First-principles data

hexagonal platinum silicide (Pt2Si3) (No. 194), (10-10) face, 10.1 Å thick film / SevenNet-l3i5 (machine-learned potential) / γ_surf 1.4 J/m2
orthorhombic tantalum gallium nitride (Ta4Ga2N) (No. 55), (010) face, 14.7 Å thick film / SevenNet-l3i5 (machine-learned potential) / γ_surf 2.3 J/m2
La2Rh2In (P4/mbm), (100) surface, 11.4 Å film / DFT (LDA) (remark: doubtful: it includes the strain energy of another functional's geometry) / γ_surf 1.2 J/m2
trigonal intermetallic SrMgCu2Ga2 (No. 164), (11-20) face, 4.3 Å thick film / PET-MAD-S 1.6 (machine-learned potential) / γ_surf 1.0 J/m2